Computed values

r²SCAN run on As2Hg (space group Fmmm, no. 69) finished: E_f = 0.31 eV atom⁻¹
LDA run on Al2PtRh (space group Cmmm, no. 65), lattice fixed to that of RhNiAl2 finished: D(E) averaged from about 0.2 eV below to about 0.2 eV above EF = 0.491 states/eV per atom, average Fermi velocity = 5.511 10⁵ m/s
GGA-PBEsol run on AsLi3Se4 (space group P-43m, no. 215) (remark: without LO-TO splitting) finished: ω_max(Γ) = 374 cm^-1
PET-OMat-S (machine-learned potential) run on AlBGaInSb4 (space group Pm, no. 6) finished: volume = 28.5 Å³ per atom
GGA-PBEsol run on rock-salt MgSe (space group Fm-3m), -2.25% uniaxial strain along [111] finished: calculated electronic band gap = 1.60 eV [expt.: unstrained MgSe (zinc blende, F-43m): band gap = 4.05 eV (300 K)]
HSE run on F6MoNaTl2 (space group Fm-3m, no. 225), (111) in-plane biaxial strain of +1% finished: calculated electronic band gap = 2.71 eV
rVV10 run on Mo4Re2TaTi (space group R-3m, no. 166) finished: D(E) averaged from about 0.2 eV below to about 0.2 eV above EF = 0.442 states/eV per atom
PBEsol+D3(BJ) run on AsCuS (space group P-3m1, no. 164), (10-10) in-plane biaxial strain of -2.4% finished: D(E) averaged from about 0.2 eV below to about 0.2 eV above EF = 0.244 states/eV per atom, energy difference ΔE with respect to the unstrained lattice = 7.837 meV per atom, direction-averaged in-plane stress σip (positive for tension) = -2.861 GPa